DFT results

Q: What does MACE-MPA-0 (machine-learned potential) give for Li2BiAsO6 in R3?
A: The Hill shear modulus is 24.20 GPa, the VRH Young's modulus is 64.58 GPa, the highest Gamma-point phonon wavenumber of the calculated cell is 593.8 1/cm and the Poisson's ratio (Hill) is 0.334.

Q: What does r2SCAN give for the (110) surface of Si2CGe in Pmc21 (15.1 Å film)?
A: The E_vac − E_CBM is 4.3 eV.